With r²SCAN, we obtain for a F interstitial defect in GaN (charge +1, C1 symmetry, atom: the defect's F, with 1 N and 1 Ga as neighbours) a bond angle θ(N-F-Ga) of 145 degrees.